Computed values

crystal & case & functional & remark & C_Q (e²qQ/h) of ¹⁷O [MHz] & quadrupolar asymmetry \\
\hline
a-InGaZnO4 at a low density of 4.75 g/cm³ & O atom (neighbours Ga at 1.81 Å (which has 4 O), Zn at 2.03 Å (4 O), In at 2.12 Å (4 O); 3.02 Å from the defect) at an O vacancy holding one H (charge +1; as H on metal; the missing O was bonded to 1 In and 2 Ga; nearest metals In at 2.0 Å, Ga at 2.7 Å, Ga at 2.9 Å, Zn at 3.2 Å and Zn at 3.3 Å) & LAK on r2SCAN geometries & such values missed their lab check; a learned potential made the glass; includes a lasting rearrangement of the glass & 4.98 & 0.35 \\